Cu2Si2As2SeS in Pm, interstitial H; r2SCAN, against HSE06's band edges; donor ionisation energy (E_C − E_D) 0.76 eV; acceptor level above the VBM 0.31 eV; deepest defect energy level (above the VBM or below the CBM, whichever is closer) 0.31 eV; ΔE_form(H_i, q = +1, E_F = E_VBM) for a H2 gas reservoir 1.50 eV
Ca4AgAsSe2 in I4/mmm, (100) surface; r2SCAN+rVV10; ionisation energy 4.25 eV
LiRhZnGe in F-43m; HSE06 hybrid DFT; calculated energy gap 0.00 eV
(8-3-52) Ru7Ti6Sc surface in R-3; r2SCAN meta-GGA; surface energy σ 2.87 J/m^2
MgO in Fm-3m; r2SCAN meta-GGA; electron–phonon contribution to dE_g/dT near 300 K (r2SCAN phonons, no thermal expansion) -0.469 meV/K
Mg4CuO5 in I4/m; r2SCAN+rVV10; theoretical density 4.31 g/cm³; ΔE vs. competing phases 44 meV/atom; E_coh 5.10 eV per atom
Li5Ca4MgSiPN8 in Pm; PBE0; volume per atom 11.2 Å³ per atom
Nb2Na4SbAsO12 in C2; r2SCAN meta-GGA; theoretical density 4.19 g/cm³; ΔE vs. competing phases 98 meV/atom; E_coh 4.97 eV per atom
La3Mg3HfNbO12 in Ia-3; r2SCAN meta-GGA (remark: with most of the surface rearranged); average surface energy of the equilibrium crystal shape 1.35 J/m^2; flatness of the Wulff construction 1; elongation of the Wulff polyhedron 1; E_f of a 5 nm nanoparticle -3.280 eV per atom
ScSb3Te6 in R-3m; r2SCAN+rVV10; exfoliation energy per unit area 18.7 meV Å⁻²; exfoliation energy E_exf (dispersion term omitted) 4.3 meV Å⁻²
Mo2N in I41/amd, neutral N vacancy, N-rich; r2SCAN meta-GGA; formation energy 0.48 eV
AlInCu2Te4 in I-4, hydrogen in an interstitial position (H_i); the study of a defect (r2SCAN, against HSE06's band edges); formation energy of the defect with the Fermi level at mid-gap, under growth conditions that favour it 1.78 eV
Ir3Zr5C in P6_3/mcm; r2SCAN meta-GGA; magnetic moment per atom 0.00 μB/atom
Mg2SeS in Pmma; r2SCAN meta-GGA; magnetic moment per atom 0.00 μB/atom
(100) PtScAs surface in F-43m; r2SCAN meta-GGA; work function φ 4.09 eV
MgSrTe2 in R-3m; r2SCAN+rVV10; volume per atom 31.2 Å³ per atom